DFT results

Task: estimate the r2SCAN+D4+SOC result for Fr2ZnF4 (I4/mmm).
Answer: electron effective mass 0.37 m_e